First-principles data

We ran DFT (r2SCAN) on C on O's site next to interstitial H in alpha-Al2O3 (R-3c) (charge -1, atom: Al with 5 O at 1.87 to 2.09 Å and 1 C at 1.88 Å, 1.9 Å from the defect) and found that its net Bader charge on Al in the ground state is 2.46 e and its change in Al Bader charge relative to the perfect crystal is -0.05 e.